Compound  Symmetry  Theory  Result
AuAg2F8  #12  DFT (r2SCAN)  product of resistivity and electron mean free path along the least favourable axis 172 ×10⁻¹⁶ Ω m²
C17H15NNiO5S  #2  r²SCAN+rVV10  mean N Bader volume 11.3 Å3; mean H Bader volume 6.5 Å3; mean Ni Bader volume 9.0 Å3; mean C Bader volume 9.8 Å3; mean O Bader volume 15.3 Å3; mean S Bader volume 23.4 Å3